cubic Sn3Fe8Ti4C (space group Pm-3m) was studied in r2SCAN meta-GGA, where its shear modulus (VRH average) equals 104.4 GPa, its Young's modulus (Voigt–Reuss–Hill average) equals 269.3 GPa, its VRH Poisson's ratio equals 0.289, its aggregate compressional wave velocity VP equals 6.501 km s⁻¹, its shear sound speed (polycrystalline) equals 3.540 km s⁻¹ and its ΘD (elastic) equals 506.1 K.